Calculated properties

compound; case; functional; remark; ⁶⁷Zn quadrupole coupling C_Q (eQV_zz/h) [MHz]
non-crystalline InGaZnO4 formed by cooling at 3 kelvin per picosecond; "Zn atom (bonded to 4 O; 3.44 Å from the defect) at an O vacancy holding two H (charge 0; as two H on metals; the missing O was bonded to 2 In and 1 Zn; nearest metals In at 2.0 Å, In at 2.1 Å, Zn at 2.2 Å, Ga at 2.9 Å and Zn at 3.3 Å)"; HSE06 on r2SCAN geometries; "such values missed their lab check; a learned potential made the glass"; 36.7